DFT results

At the rev-vdW-DF2 level, MoHF5(a) → MoF5(a) + H(a) on the Mo(110) facet (remark: the barrier may be too low, as DFT didn't follow the whole path) shows a stretched Mo-H bond length in the TS geometry (bond breaking) of 3.07 Å, a magnitude of the imaginary vibrational wavenumber at the saddle point, slab kept rigid of 493 cm-1, a net charge on the adsorbate at the saddle point (Bader partitioning) of -1.94 e and an E_ZPE(TS) − E_ZPE(IS) of -0.06 eV.
According to r2SCAN+rVV10, the reaction [C6H5N]H* + Ru(EtCp)2 → [C6H5N]Ru(EtCp)* + EtCpH (Ru(EtCp)2 = bis(ethylcyclopentadienyl)ruthenium) at a full inhibitor layer of aniline (bound by aniline + OH* → C6H6N* + H2O; 2.3 per nm²), less one molecule per cell, on hydroxylated monoclinic ZrO2 (-111) surface with a bridging OH density of 4.5 nm⁻² (1.33 nm² periodic slab model) has a Bader charge on the reacting N atom in the transition state of -1.26 e, a Bader charge on the reacting H atom in the transition state of 0.28 e, a Bader charge on the reacting Ru atom in the transition state of 0.78 e and a Bader charge on the reacting C atom in the transition state of -0.15 e.
At the r2SCAN ΔSCF on r2SCAN+rVV10 geometries level, a surface Al atom (bonded to 3 O, and to C of the adsorbate; 0.8 Å below the adsorbate-free surface's top heavy atom) beside intact adsorbed CF2 on a-Al2O3 functionalized with OH at 7.2 groups/nm² (coverage = 0.90/nm2) (remark: its lab check passed, but had no case like this; one small patch, and a learned potential made the glass; the surface is metastable, as it has a lower form; its calibration, in a metal, may not carry over; at best metastable, as a reacted form is lower; a bond of the surface opens) shows an Al 2p3/2 binding energy (referenced to the vacuum level of the adsorbate-free surface, calibrated to one measured line) of 78.80 eV.
According to PBE0-D3(BJ)//ωB97X-D3(BJ), gaseous Ta(OMe) (name: methoxotantalum) (remark: the singlet is spin-contaminated, so the true gap is probably about twice this) has a ΔE(triplet → singlet) excluding zero-point energy of 0.32 eV.
At the r2SCAN with semicore states level, a Zn atom (bonded to 3 O at 1.79 to 1.93 Å) in low-density a-InGaZnO4 (ρ = 5.53 g/cm³) (no defects, quench #3) (remark: such values missed their lab check; a learned potential made the glass) shows a C_Q (e²qQ/h) of ⁶⁷Zn of 52.8 MHz.
According to scalar-relativistic CCSD(T), the Ge–Zr pair (neutral atoms, isolated) (lowest-energy state found, with respect to the isolated atoms) (remark: not checked against measurements; less sure, as one determinant describes the pair poorly) has a V(r = 1.4 Å) of 27.29 eV.
According to r2SCAN, an O atom (bonded to 3 Ga; 3.63 Å from the defect) at an O vacancy holding one H (charge +1; as H on metal; the missing O was bonded to 1 In, 2 Ga and 1 Zn; nearest metals Ga at 2.0 Å, Ga at 2.2 Å, Zn at 2.2 Å, In at 2.6 Å and Ga at 2.9 Å) in amorphous In-Ga-Zn-O (In:Ga:Zn = 2:3:1) (remark: such values missed their lab check; a learned potential made the glass; includes a lasting rearrangement of the glass) has a ¹⁷O quadrupolar coupling constant C_Q of 4.92 MHz and an electric field gradient asymmetry parameter of 0.73.
At the HSE06-D3//r2SCAN+rVV10 level, OH on mono-Cl-terminated Si(100)-(2×1), both dimer atoms carrying one Cl each (coverage 0.85 per nm², reacted: its O on 2 Si, inserted into a surface bond, and in the surface 1 Si-Si bond opened) (remark: not checked against measurements; electrons probably enter the slab's conduction band, so it's sensitive to the cell and method; other products may be lower) shows a ΔE_ads, reactive, from the gas phase (exothermic < 0) of -2.67 eV.
According to r2SCAN-D4//ωB97X-D3(BJ), the reaction SnH3(SiH3)(g) + e⁻ → SnH3(g) + SiH3⁺(g) + 2e⁻ (remark: not checked against measurements) has a thermochemical threshold E_th(0 K) of 10.99 eV.
At the RPBE level, a single Cu adatom on one layer of pseudomorphic W on Ru(0001) (remark: not checked against measurements; the added element's arrangement is assumed) shows a lowest-barrier direction's hop activation energy of 0.091 eV.
According to rev-vdW-DF2, the reaction CNH* → NH* + C* on Si-terminated NiSi2(111) (remark: this method missed its lab check; the surface itself rearranges) has an activation energy (E_a) relative to the adsorbed reactant state of 1.72 eV.
According to transition-state theory on CCSD(T)//PBE0-D3(BJ), the gas-phase reaction BEt3 + NH3 → BEt2(NH2) + C2H6 (remark: not checked against measurements; the barrier from the reactants' complex may be much higher) has a log10 of the pseudo-first-order rate constant in s⁻¹ at 100 Pa of co-reactant and 200 °C of -8.3, a log10 of the pseudo-first-order rate constant in s⁻¹ at 100 Pa of co-reactant and 300 °C of -6.4 and a log10 of the pseudo-first-order rate constant in s⁻¹ at 100 Pa of co-reactant and 400 °C of -5.0.
At the PBEsol level, AlN (wurtzite), Gd content 33.3% of cation sites ((0001) thin film under +2% biaxial strain, one quasirandom Al32Gd16N48 supercell) (remark: not checked against measurements) shows a clamped static relative permittivity perpendicular to the c axis of 11.70 and a c-axis static dielectric constant, strain-clamped of 15.72.
At the ωB97M-V/SMD//B3LYP-D4 level, the aqueous oxidation of the Al-Sb bond of Al(OH)2(H2O)-SbH2 (a cluster model of AlSb) by H2O2 (3 further explicit waters, etchant at 1 mol/L, multistep oxidation) (remark: this method missed its lab check; the metal has fewer neighbors than in many solids, so may react far more easily than its film; the metal may hold too few waters; ωB97M-V's barriers on metals are below measured ones) shows a ΔG‡ component at 25 °C from the electronic energy in vacuum of 114.3 kJ mol⁻¹, an implicit-solvent correction to the activation free energy at 25 °C of -70.6 kJ mol⁻¹, a ZPE correction to the activation free energy at 25 °C of -1.4 kJ mol⁻¹, a thermal enthalpy contribution to ΔG‡ at 25 °C of -1.9 kJ mol⁻¹ and a -TΔS term in the Gibbs free energy barrier at 25 °C of 7.3 kJ mol⁻¹.
At the one-shot HSE06 on r2SCAN+rVV10 orbitals and geometries level, a free-standing (0001) film of 6 cation layers cut from layered hexagonal (P63/mmc) AlN (bare slab, Miller indices for a 3.3 × 3.3 × 4.1 Å cell) (remark: not checked against measurements; the k-mesh can miss a band edge) shows a VBM depth below the mean vacuum level of the two faces of 6.14 eV, an electron affinity E_vac − E_C (avg. of both sides) of 1.49 eV and a computed energy band gap (counting any surface states) of 4.65 eV.
At the r2SCAN+rVV10 level, the reaction O-H* + Ru(C6H6)(chd) → O-Ru(C6H6)(chd·H)* (Ru(C6H6)(chd) = (benzene)(1,3-cyclohexadiene)ruthenium) at a full inhibitor layer of acetic acid (bound by AcOH + OH* → C2H3O2* + H2O; 0.7 per nm²) on methylated amorphous SiO2 (a model of SiOCH), with 2.8 Si-CH3 and 1.4 OH per nm² (1.45 nm² cell) (remark: not checked against measurements; one patch of a glass that a learned potential made; the slab may have a lower form) shows a reaction energy to the adsorbed products, relative to the separated reactants of 0.65 eV.
According to r2SCAN-D4//ωB97X-D3(BJ), gaseous SbHCl2 (name: dichlorohydridoantimony) (remark: not checked against measurements) has a vertical IP of 9.89 eV, an adiabatic ionization energy (AIE) including structural rearrangement of the cation of 9.11 eV, a vertical EA of 0.34 eV, an EA (adiabatic) of 1.89 eV and an anion VDE of 3.46 eV.
According to HISS + transition-state theory with a kT/h prefactor, an N vacancy near the interface of a Si3N4 layer on the polar faces of GaN (3.4 Å into the amorphous Si3N4 from interface 1, the Ga face, (0001), of GaN against Si3N4, total charge +2, reaction: H in the N vacancy → the vacancy + H on a nearby anion) (remark: one path at one site in one model; not checked against measurements) has a log10 of the ZPE-corrected reverse rate constant in s⁻¹ at 125 °C of -11.2 and a log10 of the ZPE-corrected reverse rate constant in s⁻¹ at 400 °C of -1.1.
According to HSE06 on r2SCAN geometries, a Zn atom (bonded to 4 O; 3.90 Å from the defect) at an O vacancy holding one H (charge +1; as H on metal; the missing O was bonded to 4 Zn; nearest metals Zn at 1.9 Å, Zn at 2.1 Å, Zn at 2.4 Å, Zn at 2.8 Å and Zn at 2.9 Å) in amorphous In-Ga-Zn-O (In:Ga:Zn = 1:1:4) (remark: such values missed their lab check; a learned potential made the glass) has a C_Q (e²qQ/h) of ⁶⁷Zn of 11.1 MHz.
At the r2SCAN+rVV10//rev-vdW-DF2 level, adsorbed N2 on Si-terminated NbSi2(10-12) (remark: the same calculation in rev-vdW-DF2 missed its lab check on binding energies) shows an adsorption Gibbs free energy ΔG_ads(T, p) at T = 200 °C and p = 10 Pa, harmonic approximation of 0.65 eV, an adsorption Gibbs free energy ΔG_ads(T, p) at T = 300 °C and p = 10 Pa, harmonic approximation of 0.87 eV and an adsorption Gibbs free energy ΔG_ads(T, p) at T = 400 °C and p = 10 Pa, harmonic approximation of 1.09 eV.
At the r2SCAN+rVV10 level, La-doped wurtzite AlN (25% of cations replaced), dopants in full columns along [0001] (stress-free Al36La12N48 supercell, lowest-barrier unconstrained polarization reversal pathway found in 48 f.u.) (remark: not checked against measurements) shows a ferroelectric switching barrier of 65.1 meV per formula unit.
At the r2SCAN-D4//ωB97X-D3(BJ) level, the gas-phase ion-pair formation e⁻ + MoCpH(CO) → MoCpH⁻ + CO⁺ + e⁻ (remark: not checked against measurements) shows a thermochemical threshold E_th(0 K) of 14.91 eV.
According to rev-vdW-DF2, MeOH adsorbed on bare β-Mo2N(001) (adsorbed as the whole molecule, 0.69 per square nanometre) (remark: the surface is metastable, as it has a lower form) has a shortest O-Mo bond length between adsorbate and surface of 2.25 Å.
According to transition-state theory on r2SCAN+rVV10, the reaction N-H* + MoO2Cl2 → N-MoO2Cl* + HCl at a full inhibitor layer of benzotriazole (bound by benzotriazole + NH2* → C6H4N3* + NH3; 3.4 per nm²), less one molecule per cell, on a-Si3N4 with an areal density of 4.3 per nm² for NH2 and 4.3 per nm² for NH (1.16 nm² surface unit cell, gas-phase pressure of 10 Pa) (remark: not checked against measurements; its edge-sharing tetrahedra may be unusually reactive; one patch of a glass that a learned potential made; the slab has a lower form; with estimated vibrations) has a log10 of the first-order pre-exponential factor for reaction of the adsorbed species in s⁻¹ at 400 °C of 13.2 and a log10 of the forward rate constant from the adsorbed state (s⁻¹) at 400 °C of 1.1.